According to PBEsol, diffusion of the pair of substitutional Ag and a vacancy on Si sites along the (211) twin boundary in C11b MoSi2 (remark: not checked against measurements; may be too low, as the bulk's cell is small) has a defect segregation energy with respect to bulk MoSi2 (negative = bound) of -3.30 eV.

At the RPBE level, diffusion of the pair of substitutional Al and a vacancy on Si sites along the coincidence interface of tetragonal MoSi2(110) with Ti-terminated TiN(111) (matched at 4:9 surface cells, rotated by 0.1°, TiN strained by 0.9% and 0.6%) (remark: the same calculation in r2SCAN missed its lab check; an idealized interface) shows a defect segregation energy with respect to bulk MoSi2 (negative = bound) of -0.73 eV.